First-principles data

At the harmonic transition-state theory on rev-vdW-DF2 level, the reaction CCH<sub>2</sub>CH<sub>2</sub>C* + O* → CCH<sub>2</sub>CHC* + OH* on the Ru(0001) surface (remark: this method missed its lab check on barriers) shows a log10 of the forward rate constant in site⁻¹ s⁻¹ at 200 °C and unit coverages of -2.2, a log10 of the forward rate constant in site⁻¹ s⁻¹ at 300 °C and unit coverages of 0.4, a log10 of the forward rate constant in site⁻¹ s⁻¹ at 400 °C and unit coverages of 2.2 and a 300 °C reverse rate constant per site at unit coverages, log10(k/s⁻¹) of 4.6. At the harmonic transition-state theory on RPBE//rev-vdW-DF2 level, the surface reaction MoO<sub>2</sub>Br<sub>2</sub>_ads → MoOBr<sub>2</sub>_ads + O_ads on Mo(110) with 10.7 × 10¹⁴ cm⁻² of preadsorbed O (1.12 nm² surface supercell) (remark: the layer rearranges into a higher form than its reference, and a lower one may exist; it may split as it lands; the layer has a lower arrangement that the search missed; the saddle has no imaginary mode on a rigid slab; an earlier saddle may be higher; may be too fast, as any rise to the separated fragments isn't counted) shows a lg(k<sub>fwd</sub>/s⁻¹) at 200 °C of 2.6, a lg(k<sub>fwd</sub>/s⁻¹) at 300 °C of 4.3 and a lg(k<sub>fwd</sub>/s⁻¹) at 400 °C of 5.5. According to harmonic transition-state theory on optB88-vdW//rev-vdW-DF2, the reaction Rh(C2H4)2(Cp)* → Rh(cyclo[CCHCHCHCH])(C2H4)2* + H* on Rh(111) precovered with 1.3 (Cp) per nm² (1.57 nm² surface supercell) (remark: the same calculation in rev-vdW-DF2 missed its lab check on clean surfaces' barriers; may be too fast, as any rise to the separated fragments isn't counted) has a lg(k<sub>fwd</sub>/s⁻¹) at 200 °C of 8.8, a lg(k<sub>fwd</sub>/s⁻¹) at 300 °C of 9.6 and a lg(k<sub>fwd</sub>/s⁻¹) at 400 °C of 10.1.